We ran DFT-r2SCAN on OsKCs₂O₆ [#31] (remark: the magnetic order is undecided) and found that its maximum local moment m_max is 0.80 Bohr magnetons, its magnetization is 0.06 T and its energy advantage of parallel spin alignment over the best alternative arrangement is 0.0 meV per magnetic atom.

When ScLi₂PS [#164] is calculated with DFT-r2SCAN, the crystal density is 2.40 g/cm3 and the E_coh per atom is 4.18 eV atom⁻¹.

When ZrNbGe [I4/mmm] is calculated with DFT-r2SCAN, the atomic volume is 18.6 A^3/atom.

We ran r²SCAN+rVV10 on CuZrGe₂ [#129] and found that its crystal density is 7.63 g/cm3, its formation energy ΔEcp relative to the most competing phases is -14 meV per atom, its E_coh per atom is 5.09 eV atom⁻¹ and its N(EF) is 0.40 per eV per atom.

We ran r²SCAN+rVV10 on Cm₃NCl₆ [#2] and found that its formation energy is -2.44 eV atom⁻¹.

We ran DFT-r2SCAN on Ir₃Si [#140] and found that its compression modulus is 321 GPa.

When Sn₂CdFeCa₂ [#129] is calculated with DFT-r2SCAN, the atomic volume is 25.4 A^3/atom.

When ScRbO₂ [#194] is calculated with r²SCAN+rVV10, the crystal density is 4.67 g/cm3, the formation energy ΔEcp relative to the most competing phases is -48 meV per atom and the E_coh per atom is 5.69 eV atom⁻¹.

When FeAlB₂O₆ [#148] is calculated with r²SCAN+U, the net spin moment is 0.00 μB/atom.

We ran r²SCAN+U on LiFeO2 [Fd-3m] and found that its maximum local moment m_max is 4.01 Bohr magnetons, its magnetization is 1.59 T and its energy advantage of parallel spin alignment over the best alternative arrangement is 2 meV per magnetic atom. In experiments on LiFeO2 (tetragonal, I41/amd), the ordered moment is 4.5 μB (for Fe, 77 K).

When NiMg₄S₅ [#166] is calculated with DFT-HSE06, the calculated minimum direct band gap is 3.17 eV.

We ran r²SCAN+rVV10 on Hf₃Tl₂Se₄Br₆ [#148] and found that its net spin moment is 0.00 μB/atom.

When Ca5Pt3Au2 [Cmcm] is calculated with DFT-r2SCAN, the crystal density is 8.25 g/cm3, the formation energy ΔEcp relative to the most competing phases is 8 meV per atom, the E_coh per atom is 4.36 eV atom⁻¹ and the N(EF) is 0.29 per eV per atom.

When Cs2AgNiF6 [Cmcm] is calculated with r²SCAN+U, the crystal density is 5.57 g/cm3 and the formation energy ΔEcp relative to the most competing phases is 20 meV per atom.

We ran r²SCAN+rVV10 on EuCsI₃ [#62] and found that its crystal density is 4.67 g/cm3, its formation energy ΔEcp relative to the most competing phases is 13 meV per atom and its E_coh per atom is 3.35 eV atom⁻¹.

When PtK₂Te₂ [#71] is calculated with DFT-HSE06, the calculated minimum direct band gap is 2.19 eV.

When thallium thiogallate (TlGaS₂) [#119] is calculated with HSEsol, the calculated energy gap is 1.73 eV. Experiment gives TlGaS2 (C2/c) a band gap of 2.45 eV (direct).

We ran r²SCAN+rVV10 on Mn2NBr [P4/mmm] and found that its maximum local moment m_max is 3.57 Bohr magnetons, its magnetization is 0.00 T and its energy advantage of parallel spin alignment over the best alternative arrangement is -341 meV per magnetic atom.

When Cr₃Ni₂Li₃O₈ [#22] is calculated with r²SCAN+U, the formation energy is -2.10 eV atom⁻¹.

When KScC₂O₆ [#174] is calculated with r²SCANh, the calculated energy gap is 4.87 eV.

When InAcTl₂Te₄ [#121] is calculated with r²SCAN+rVV10, the net spin moment is 0.00 μB/atom.

When Cs5Rb3Eu4Cl16 [Pmc21] is calculated with r²SCAN+rVV10, the formation energy is -2.50 eV atom⁻¹.

When Ni₂Ag₇Cl₁₁ [#12] is calculated with r²SCAN+U (remark: the magnetic order is undecided), the net spin moment is 0.20 μB/atom.

When GdAlO3 perovskite [Pnma] is calculated with DFT-PBE, the net spin moment is 0.00 μB/atom.